Al2PAs (space group R3m), neutral missing Al atom (V(Al)) (next to 1 As and 3 P), 28-atom simulation cell by HSE06+D3(BJ) (remark: doubtful) → net spin moment of the cell 2.999 μB
BN (boron nitride), 2D form by DFT (PBE) → electron affinity 1.16 eV
Mg3Lu, (111) film, about 10 Å thick, with Sc for the outermost Lu by DFT-LDA → mean distance to the nearest neighbour 3.059 Å, height between the outermost atoms 7.858 Å, distance from a replaced site to the nearest atom of the rest of the film 3.028 Å
Pt3PdSb8 (space group R-3) by DFT (PBE) → calculated band gap 0.00 eV
PtNiAl2(100) (space group P21), d_slab = 4.7 Å by PET-OMat-S (machine-learned potential) → surface energy 1.50 J/m2
Fe2Ni3, film, in (100) orientation,, t_film ≈ 7 Å, surface ∥ parent {211}_cubic, outermost Fe → Pt by PW91 → calculated band gap 0.00 eV
InGaSe2 (space group P-3m1) by r2SCAN+D3(BJ) → lattice constant a 3.879 Å, lattice constant c 16.58 Å
CaZrGa2Pb2 (space group Amm2) by DFT (PBE) → formation energy -0.24 eV/atom
CdHgSe2(11-20) (space group P3m1), d_slab = 8.7 Å by DFT (PBE) → calculated smallest direct gap 1.135 eV
InGaS2 (space group R3m), sheet, 1 layer by r2SCAN+D3(BJ) (remark: doubtful) → electron affinity 4.04 eV
Ag2CuAl2(001) (space group Immm), d_slab = 20.4 Å by PET-MAD-S 1.6 (machine-learned potential) → surface energy 1.24 J/m2
LiCl (space group P63mc), (11-20) surface, 11.8 Å film by HSE06+D3(BJ) → calculated band gap 7.17 eV [observed: bulk LiCl (phase not stated): band gap 9.4 eV (minimum gap)]
In3AlN4 (space group P3m1), Pb-for-In substitution (Pb(In)) (site 1 of 3), sublattice concentration 1/12 by DFT (PBEsol) → lattice constant a 3.437 Å, lattice constant c 11.28 Å, mean distance from the doped site to its 4 nearest neighbours 2.216 Å, change in volume per atom 1.467 %
R-phase bismuth ferrite, neutral missing Bi atom (V(Bi)), 30-atom simulation cell by HSEsol → calculated widest gap near the Fermi level 0.609 eV, calculated gap between filled and empty levels 0.000 eV, net spin moment of the cell 1 μB, largest spin moment on one atom 4.112 μB
ZrO2 (zirconia) (space group P42/nmc), (100)-oriented surface, d_slab = 7.2 Å by RPBE → electron affinity 2.54 eV [observed: ZrO2 (phase not stated): electron affinity 2.07 eV]
Cd5S2Se2Te (space group I-4m2) by SevenNet-0 (machine-learned potential) → volume 29.6 Å³/atom
Ga2NP (space group P3m1), neutral N on the P site (N(P)) (site 2 of 3), 36-atom cell, μ_i = μ_i(pure element) by DFT (PBEsol) → formation energy -0.78 eV
MgCd3HgTe5 (space group Imm2) by DFT (PBE) → lattice constant a 4.682 Å, lattice constant b 4.682 Å, lattice constant c 32.84 Å
InAlN2 (space group I-42d), Sn-for-In substitution (Sn(In)), +1.2% biaxial strain in the (001) plane (indexed on the ordered cell), 1 in 8 by DFT (PBEsol) → substitution energy 0.91 eV
Mg2HgZnTe4 (space group R3m) by DFT (PBE) → formation energy -0.58 eV/atom
HfO2, (100) film, about 9 Å thick, with Sn for the outermost Hf by revTPSS → electron affinity 4.85 eV
FeCo3 (space group P4/mmm), Pt-for-Co substitution (Pt(Co)) (next to 12 Co), sublattice concentration 1/24 by r2SCAN meta-GGA → substitution energy 0.08 eV
corundum-type indium oxide(0001) (space group R-3c), d_slab = 9.7 Å by HSE06@PBE → calculated smallest direct gap 2.830 eV [observed: bulk In2O3 (Ia-3): band gap 2.61 eV]
WSSe (space group P-3m1) by PET-OMat-S+D3(BJ) (machine-learned potential) → formation energy -0.75 eV/atom